Formula  Symmetry  Functional  Remark  Magnetic moment per atom [μ_B/atom]
CaGeSe2  Pm  r2SCAN+rVV10  -  0.0
SnMgSe3  P42/mnm  r2SCAN+rVV10  -  0.0
MnNiCsF6  Imma  r²SCAN  -  0.0
AgTiF6  P-1  r²SCAN  -  0.0
P2SeS2  Cm  r2SCAN+rVV10  -  0.0
In7Ni14Co  Amm2  PBEsol  the magnetic order is undecided  0.0
Mo2Na2O7  P-31m  PBE  -  0.0
Al6MgP6Te  Cmc21  r²SCAN  -  0.0
AlSi7  I-42m  PBE  -  0.0
Al2Zn2Sm  I4/mmm  r²SCAN  4f moments left out  0.0
AuCuMn  Pnma  r²SCAN  -  1.4
VNbSi  I4/mmm  r²SCAN  -  0.0